First-principles data

We ran r2SCAN on Rh at the Σ5 (210)[001] symmetric tilt grain boundary in bcc Mo (one solute atom per 0.89 nm²) (remark: this method missed its lab check) and found that its lowest segregation energy, referenced to a substitutional site in bulk Mo (negative values favour segregation) is -1.20 eV.